Compound	Symmetry	System	Functional	Remark	Result
BiZrSc	P4/nmm	-	GGA-PBEsol	-	electronic density of states near the Fermi level (within about 0.2 eV) 0.920 states/eV per atom; VRH shear modulus G 29.11 GPa; Young's modulus (Voigt–Reuss–Hill average) 78.27 GPa; single-crystal elastic constant C11 97.18 GPa; single-crystal elastic constant C12 75.85 GPa; single-crystal elastic constant C13 65.54 GPa
LaIn$_{2}$NaP$_{2}$	P$\bar{3}$m1	-	GGA-PBEsol	-	ΔE$_{f}$ -0.35 eV per atom
SnGa$_{2}$ZnO$_{6}$	R3	-	HSE	-	average volume per atom 10.5 A^3/atom
Ir$_{4}$YMg	F$\bar{4}$3m	-	r²SCAN	-	lowest optical-branch frequency at the BZ center (negative for an imaginary mode) 44.46 cm⁻¹
C10H16N2S2	P-1	at 1 GPa	DD-RSH-CAM	-	computed direct gap E$_{g}$,dir 4.766 eV
Pb$_{3}$HgS$_{2}$SeTe	I4mm	-	PET-MAD-S 1.6 (machine-learned potential)	-	lowest optical-branch frequency at the BZ center (negative for an imaginary mode) -60.74 cm⁻¹
Rh$_{2}$NbZr$_{2}$	Immm	with the lattice vectors of Zr$_{2}$NbCo$_{2}$	PET-OMat-S (machine-learned potential)	-	incompressibility 251 GPa
Pb$_{3}$Sn$_{2}$S$_{2}$Se$_{3}$	R3m	-	r²SCAN	doubtful: the gap is so narrow that the bands may be inverted	m$_{h}$* (harmonic average over directions) 0.093 m₀
HfMn$_{2}$TeO$_{8}$	Cmmm	FM ordering	optB86b-vdW+U	-	maximum atom-resolved spin moment 3.465 Bohr magnetons
SnCoCl$_{6}$	R$\bar{3}$	-	GGA-PBEsol	without LO-TO splitting	highest Γ-point phonon frequency 276 cm⁻¹
Al$_{4}$CuPt$_{3}$	Pmmm	-	r²SCAN	-	electronic density of states near the Fermi level (within about 0.2 eV) 0.264 states/eV per atom
Co$_{12}$NbTaTi$_{2}$	P4/mmm	-	GGA-PBEsol	-	average volume per atom 11.2 A^3/atom
GaIn$_{5}$P$_{4}$Sb$_{2}$	Pmm2	(010)-plane biaxial strain: +1.6%, cell clamped out of plane	MACE-MPA-0 (machine-learned potential)	-	E$_{strained}$ − E$_{unstrained}$ 5.649 meV/atom; mean in-plane normal stress in the tension-positive convention 1.921 GPa
NiTiSi$_{4}$	F222	-	GGA-PBEsol	-	ΔE$_{f}$ -0.30 eV per atom
BaAuPdGe2	I-4m2	-	LDA+SOC	-	electronic density of states near the Fermi level (within about 0.2 eV) 0.582 states/eV per atom
GaKGeO$_{4}$	C2	-	DFT-LDA	doubtful: it includes the strain energy of another functional's geometry	energy relative to the I$\bar{4}$ ordering with 100% unlike pairs 26.97 meV/atom
Ti$_{4}$CN	Cmmm	-	MACE-MPA-0 (machine-learned potential)	-	ΔE$_{f}$ -1.02 eV per atom
PdCr$_{3}$	Pm$\bar{3}$n	-	DFT-LDA	-	electronic density of states near the Fermi level (within about 0.2 eV) 1.405 states/eV per atom
SnGePb6	Pmm2	at 1 GPa	r²SCAN	-	maximum first-shell Pb–neighbour separation r$_{max}$ 2.966 Å; volume change -2.742 %
HfZr2TiN4	C2	-	GGA-PBEsol	-	average volume per atom 11.1 A^3/atom
SbCl$_{5}$	P2$_{1}$/c	-	r2SCAN+D3(BJ)	-	m$_{h}$* (harmonic average over directions) 2.305 m₀
Fe$_{7}$Hf$_{2}$	C2/m	under +3.38% shear between [100] and [010]	GGA-PBEsol	-	net spin moment 1.44 Bohr magnetons per atom
Ni$_{4}$CaSb$_{2}$	R$\bar{3}$m	-	HISS	-	average volume per atom 16.9 A^3/atom
Al$_{3}$B$_{4}$N$_{6}$As	R3m	(0001)-plane biaxial strain: +1.6%, cell clamped out of plane	GGA-PBEsol	-	electronic density of states near the Fermi level (within about 0.4 eV) 0.059 states/eV per atom; E$_{strained}$ − E$_{unstrained}$ 7.057 meV/atom; mean in-plane normal stress in the tension-positive convention 7.500 GPa